First-principles data

We ran CCSD(T)//PBE0-D3(BJ) on the gas-phase reaction Si2H6 + H2O → SiH3(OH) + SiH4 (remark: not checked against measurements) and found that its enthalpy change of the reaction at 298 K is -84.4 kJ/mol.
We ran r2SCAN on r2SCAN+rVV10 geometries on a C atom (bonded to O and W, and to O of the surface) of intact adsorbed W(CO)6 on hydroxyl-covered monoclinic HfO2(-111) with OH densities of 2.3 nm⁻² (terminal) and 2.3 nm⁻² (bridging) (at a coverage of 0.76/nm²) (remark: a bond of the surface opens; less sure, as electrons probably drifted into a level that the hole pulls down) and found that its C Bader charge (core-hole state, incl. hole charge) is 0.36 e and its increase in the adsorbate's Bader electron population with the core hole (an overestimate of the charge transfer) is 0.70.
When the model's 22 Al atoms bonded to five O in the amorphous Al2O3 in a stack of amorphous Al2O3 on amorphous SiO2 is calculated with PBEsol on HSE06 geometries (remark: atoms' shifts narrowly missed their lab check; one small model of the interface; the frozen core made Al's shifts 12% off in test molecules), the mean initial-state ΔBE(Al 2p) relative to the a-Al2O3 interior average is 0.03 eV, the minimum initial-state Al 2p core-level shift relative to the mean line inside the amorphous Al2O3 is -0.69 eV and the upper end of the range of initial-state Al 2p binding-energy shifts from the average line inside the a-Al2O3 is 0.58 eV.
When the reaction Ti(N(CH3)2)3(Cp)* → Ti(N(CH3)2)2(Cp)* + N(CH3)2* on N/Ti-terminated TiN(100) is calculated with harmonic transition-state theory on RPBE//rev-vdW-DF2 (remark: the reactant is unbound in this method, so this means little), the 200 °C forward rate constant, log10(k/s⁻¹) is -13.6, the 300 °C forward rate constant, log10(k/s⁻¹) is -9.5 and the 400 °C forward rate constant, log10(k/s⁻¹) is -6.6.
When the reaction Al(CH3CH(CH2)CH3)2Br* → Al(CH3CH(CH2)CH3)Br* + CH3CH(CH2)CH3* on Al-terminated γ-TiAl(110) is calculated with optB88-vdW//rev-vdW-DF2 (remark: this method puts whole depositions too far uphill), the ΔEr (each adsorbed species calculated separately) is -0.12 eV.
When the aqueous equilibrium [Zn(HO2)(H2O)5]⁺ ⇌ [Zn(HO2)(OH)(H2O)3] + H2O + H⁺ (ligand, in any protonation state: peroxide) is calculated with PBE0-D3(BJ)/SMD//B3LYP-D4 with no outer waters and a literature proton hydration energy (remark: the same calculation in ωB97M-V/SMD missed its lab check; the method's mean absolute error on like measurements is 4.1 log units), the −log₁₀ Ka (T = 25 °C) is 9.2.
We ran GGA-PBEsol on the open [1-100] step on the (0001) surface of Co [P63/mmc, no. 194] (unreconstructed monatomic steps, vicinal (1 1 -2 10) surface, terrace width 6.1 Å, averaged over the two alternating steps and over Co atoms with coordination number 10 (cutoff 2.92 Å)) and found that its atomic shift from the bulk-truncated position perpendicular to the vicinal plane (positive toward the vacuum) is 0.03 angstrom, its average bond length change relative to bulk is -0.4 %, its centroid of the occupied d-projected DOS with respect to EF is -2.09 eV and its atomic magnetic moment is 1.64 Bohr magnetons.
When the gas-phase dissociation FeCpCl(CO)2⁺ → FeCl(CO)2⁺ + Cp is calculated with ωB97M-V//ωB97X-D3(BJ) (remark: not checked against measurements), the energy change on dissociation at 0 K is 2.72 eV.
When a wurtzite-type Al0.67Sc0.33N(0001) capacitor with Ti-terminated TiN(111) electrodes at zero bias (8-cation-layer film, minority cations ordered in zigzag chains, NaCl-type TiN electrodes strained to the film's lattice, monodomain, sharp interfaces) is calculated with r2SCAN+rVV10 (remark: not checked against measurements; the electrode is strained by up to 5.6%), the P⊥ (E = 0, mid-film structure, vs. layered hexagonal) is 112.4 μC/cm², the electric displacement field (D) at the film midplane is 115.4 μC/cm² and the out-of-plane lattice strain in the center of the film relative to bulk under the same in-plane strain is 0.8 %.
When Ga on C's site in C [Fd-3m] (charge -1) is calculated with HSE, the radial distance R of the 4 nearest C atoms from Ga is 1.77 angstrom and the force constant k of the Ga–C stretch (4 nearest C atoms) is 27.8 eV/Å².
When an unsupported 8-cation-layer Hf0.5Zr0.5O2 (111) slab cleaved from the monoclinic P21/c phase (alternating Hf and Zr planes, 4 H2O adsorbed per 49 Å² cell on each surface) is calculated with r2SCAN+rVV10 (remark: not checked against measurements; sensitive to the arrangement of H; the k-mesh can miss a band edge), the IE (higher-E_vac face) is 6.43 eV, the IP (surface with the lower vacuum level) is 6.30 eV, the depth of the conduction band minimum below the higher of the two surface vacuum levels is 2.11 eV, the χ (surface with lower E_vac) is 1.98 eV and the calculated Eg (counting any surface states) is 4.32 eV.
When gaseous SeO(OH)2 (name: dihydroxooxoselenium) is calculated with binary-encounter-Bethe (BEB) theory on Hartree-Fock orbitals with an ωB97M-V threshold (remark: not checked against measurements), the total electron impact ionisation cross-section at 12 eV is 0.0881 Å², the total electron impact ionisation cross-section at 15 eV is 0.470 Å², the total electron impact ionisation cross-section at 20 eV is 1.74 Å², the total electron impact ionisation cross-section at 30 eV is 4.18 Å², the total electron impact ionisation cross-section at 50 eV is 6.62 Å² and the total electron impact ionisation cross-section at 70 eV is 7.49 Å².
When the gas-phase dissociative electron attachment e⁻ + Al(NEt2)3 → Al(NEt2)2 + NEt2⁻ is calculated with r2SCAN-D4//ωB97X-D3(BJ) (remark: not checked against measurements), the 0 K thermochemical limit for the reaction is 3.01 eV.
We ran ωB97M-V without VV10//ωB97X-D3(BJ) on gaseous SiMe2(NHtBu) (name: (tert-butylamido)dimethylsilicon) (remark: not checked against measurements) and found that its mean static electronic polarisability is 17.7 Å^3.
When an Sn adatom on suspended graphene with a V4 vacancy (a C atom plus its three nearest neighbours) is calculated with rev-vdW-DF2 on r2SCAN+rVV10 geometries (remark: not checked against measurements; a lower path may be missing; leaving the opening costs more), the penetration barrier through the sheet from the landing site is 1.87 eV.
We ran transition-state theory on r2SCAN+rVV10 on RuO4 adsorbed on a full inhibitor layer of trichloro(propyl)silane (bound by Si(nPr)Cl3 → SiC3H7Cl2* + Cl*; 2.0 per nm²), less one molecule per cell, on clean copper (111) surface (1.48 nm² supercell, gas pressure 10 Pa) (remark: not checked against measurements; with estimated vibrations) and found that its log10 θ_mol,eq (fractional, non-reactive) at 250 °C is 0.0.
We ran GGA-PBEsol on the bcc Mo Σ33(554)[1-10] STGB (remark: not checked against measurements) and found that its interfacial work of separation is 4.69 J/m2.
When a Pd atom (bonded to 4 O) of gaseous bis(hexafluoroacetylacetonato)palladium (Pd(hfac)2) (in the isolated-molecule limit) is calculated with RPBE ΔSCF on r2SCAN+rVV10 geometries (remark: its lab check passed, but lacked some of these elements; its calibration, in a metal, may not carry over; functionals disagree widely; less sure for a transition metal in a compound), the EB(Pd 3d5/2) (E_vac = 0, calibrated to one experimental line) is 344.52 eV.
When the gas-phase dissociative ionization e⁻ + InEtCl → InCl + C2H5⁺ + 2 e⁻ is calculated with ωB97M-V//ωB97X-D3(BJ) (remark: not checked against measurements), the 0 K thermochemical limit for the reaction is 8.44 eV.
When one CH4 molecule in amorphous-phase Si4O5N2 (bottleneck of a single cell, ring of 9 Si + 2 N + 7 O, center 1.94 Å from nearest unperturbed host atom, min. contact H–N 2.05 Å) is calculated with r2SCAN+rVV10 (remark: a learned potential made the glass), the jump length across the barrier is 3.6 angstrom, the maximum displacement of any glass atom between the initial and final states of the hop is 0.5 angstrom, the energy barrier for that single jump from its higher-energy side at coarser settings is 0.35 eV and the diffusion barrier of that individual hop from its more stable site, with coarser settings is 2.23 eV.
We ran ωB97M-V//ωB97X-D3(BJ) on gaseous AcOEt (name: ethyl acetate) (remark: not checked against measurements; spin-contaminated; not a one-electron transition, so may not be a spectrum's first strong band; the ion is at best metastable) and found that its E(neutral) − E(anion) at the optimised anion geometry (weakly bound fragments) is 3.89 eV.
We ran TASK on an O vacancy with 2 of its neighboring O swapped for 2 N, near the a-Al2O3/a-InGaZnO4 interface (0.4 Å into the a-Al2O3 from interface 2) (remark: one site in one model; the defect moves or rebonds away from this site; includes a wider rearrangement of the stack; an unsure charge correction; the same calculation in HSE06 missed its lab check) and found that its +3/+2 trap level above the valence band edge of amorphous InGaZnO4 is 0.99 eV and its +2/0 trap level above the valence band edge of amorphous InGaZnO4 is 1.91 eV.
We ran LAK on r2SCAN geometries on an In atom (bonded to 5 O; to 6 O without the defect; 2.51 Å from the defect) at interstitial H (charge +1; as a hydroxyl; nearest metals Ga at 2.4 Å, In at 2.5 Å, Ga at 2.5 Å, In at 2.6 Å and In at 3.3 Å) in a-InGaO (In:Ga = 3:1) (remark: such values missed their lab check, which had only other elements; a learned potential made the glass) and found that its ¹¹⁵In nuclear quadrupole coupling constant (C_Q) is 167 MHz.
We ran r²SCAN on an In atom (bonded to 6 O at 2.13 to 2.22 Å) in amorphous In-Ga-Zn oxide (In:Ga:Zn = 10:1:1) (defect-free, quenched sample 3) (remark: such values missed their lab check, which had only other elements; a learned potential made the glass) and found that its ¹¹⁵In nuclear quadrupole coupling constant (C_Q) is 142 MHz and its quadrupolar asymmetry is 0.41.